HSE predicts that a near-interface oxygen vacancy in the HfO₂/In-terminated InP(001) stack (3.3 Å into the amorphous HfO2 from interface 1, the upper cation-terminated (001) face of InP against HfO2, at a site bonded to 4 Hf) (remark: one site in one model; one charge is only metastable; this method missed its lab check; includes rebonding) has a Franck–Condon (vertical) charge transition level, 0 → +1, above the InP valence band edge of 0.79 eV, a structural relaxation energy after vertical charging, q = 0 to q = +1 of 1.19 eV and a ΔQ (+1/0) of 7.2 amu^½ Å.